First-principles data

Calculations on InGaAs2 in Cm with r²SCAN yield an E_f of -0.41 eV per atom.
In the lab, unstrained ZnTa2O6 (Pbcn) shows a static permittivity of 38 (ceramic, microwave frequency). Calculations on ZnTa2O6 in P42/mnm (+3% uniaxial strain along [001], other dimensions held) with r²SCAN yield a static εr of 52.2.
With PBEsol, we obtain for LuCuSnS3 in P21/m a volume of 20.0 A^3/atom.
With HSE06, we obtain for Sr5SeS3Te in Cm a calculated band-gap energy of 3.03 eV.
Calculations on Y2PTe in R-3m, #166 with HSE06 yield a calculated band-gap energy of 0.00 eV.
Calculations on SrCuGa3 in I4mm, #107 with r²SCAN yield a resistivity ρ at 300 K of 12.9 μΩ-cm.
Calculations on Li2Mg2InGaO6 in C2, #5 with r²SCAN (remark: without LO-TO splitting) yield a highest-frequency Γ mode without LO–TO splitting of 618 cm^-1.
Calculations on Ag2P2O7 in C2/m, #12 (+1.12% [001]/[010] shear strain) with r²SCAN yield a strain energy Es of 0.212 meV atom⁻¹ and a tangential stress of 0.471 GPa.
With SOGGA, we obtain for cubic antiperovskite Ca3GeO (remark: without LO-TO splitting) a highest-frequency Γ mode without LO–TO splitting of 348 cm^-1.
With HSEsol, we obtain for Rh2NiAl in P4/mmm, #123 a volume of 12.3 A^3/atom.
With PBEsol, we obtain for SrCuO2 in P4/mmm (on the lattice of CaCuO2) a magnetic moment per atom of 0.00 μB/atom.
Calculations on AlBP2 in R3m, #160 (ε = +2% along [0001], all other strain components zero) with HSE06 yield a calculated smallest valence-to-conduction band gap at the same k-point of 2.399 eV.
With SevenNet-l3i5 (machine-learned potential), we obtain for Rb2SrO2 in P-3m1, #164 (remark: without LO-TO splitting) a highest-frequency Γ mode without LO–TO splitting of 373 cm^-1.
With r²SCAN, we obtain for HfCuGa in P-6m2, #187 a volume of 16.1 A^3/atom.
Calculations on InGa2Al3P6 in P3m1, #156 with PET-OMAD-S (machine-learned potential) yield a bulk modulus of 78 GPa.
Calculations on ScNi4Cu in F-43m, #216 (under 4 GPa) with PBEsol yield a calculated band-gap energy of 0.00 eV.
With AM05, we obtain for CsRb2NbSe3Te in Cm, #8 (ε = +3% along [010], all other strain components zero) a calculated smallest valence-to-conduction band gap at the same k-point of 1.841 eV.
With WC, we obtain for ZrIrBi in F-43m, #216 a calculated smallest valence-to-conduction band gap at the same k-point of 0.296 eV.
With MACE-MPA-0 (machine-learned potential), we obtain for In2SbSe in P4/mmm, #123 an E_f of -0.26 eV per atom.
Calculations on HfMoGe2 in Imm2, #44 with PET-OMat-S (machine-learned potential) (remark: without LO-TO splitting) yield a highest-frequency Γ mode without LO–TO splitting of 261 cm^-1.
With PET-MAD-S 1.6+D3(BJ) (machine-learned potential), we obtain for Ga4TeSeS2 in R3m (remark: without LO-TO splitting) a highest-frequency Γ mode without LO–TO splitting of 333 cm^-1.
Experiment gives MnGaGe (P4/nmm) an ordered moment of 1.66 μB (Cu2Sb type, for Mn, M(I) site). Calculations on MnGaGe in P4/nmm with HSE12s yield a density of states within about 0.2 eV of the Fermi energy of 0.250 states/eV per atom, a spin polarisation in the vicinity of the Fermi level of 16.42 % and a maximum site-projected spin moment of 4.413 μ_B.
Calculations on PbZn3Se4 in P-43m, #215 (using the PbZn3S4 cell parameters) with HISS+SOC yield a calculated band-gap energy of 1.02 eV.
Calculations on TlSe-type In0.5Ga0.5Te in I4/mcm, #140 (under 2 GPa) with PBEsol yield a volume of 26.8 A^3/atom.
Calculations on Pb2Hg3Te5 in I-4m2, #119 with LDA (remark: doubtful: it includes the strain energy of another functional's geometry) yield an E_f of -0.04 eV per atom.
With BEEF-vdW, we obtain for MgIr2ZnGa2 in P-3m1 a density of states within about 0.2 eV of the Fermi energy of 0.375 states/eV per atom.
With PBEsol, we obtain for Ca3Bi2 in P-3m1 a volume of 33.8 A^3/atom.
With r²SCAN, we obtain for CrMoPt8 in P4/m, #83 a volume of 15.1 A^3/atom.
Calculations on InAl3AsSb3 in R3m with PET-OMAD-S (machine-learned potential) yield a Hill shear modulus of 24.49 GPa, a VRH-averaged elastic modulus E of 63.24 GPa, an elastic stiffness coefficient c11 of 85.65 GPa, an elastic stiffness coefficient c12 of 33.21 GPa, an elastic stiffness coefficient c13 of 29.35 GPa and an elastic stiffness coefficient c33 of 100.3 GPa.
Calculations on LaFeRhSi2 in F222, #22 with PBEsol yield a calculated band-gap energy of 0.00 eV.
Calculations on TiWCoCu in Pmmm, #47 with MACE-MPA-0 (machine-learned potential) yield a volume of 13.5 A^3/atom.
With r²SCAN, we obtain for Al3GaP2Sb2 in Pm, #6 a CBM effective mass of 0.41 m_e.